- Be4TeSe3 (P-43m): PBE0@PBE calculated Eg 3.43 eV
- CsCl, (001) thin film, t ≈ 11 Å, outermost Cs atoms replaced with Tl: GGA-PBE EA 2.78 eV
- CoNi3Si2 (P2_1/m), (010) face, slab thickness = 3.7 Å: GGA-PBEsol work function 4.80 eV
- BaSi2 (P6/mmm), (11-20) face, slab thickness = 4.1 Å: GGA-PBE work function 3.29 eV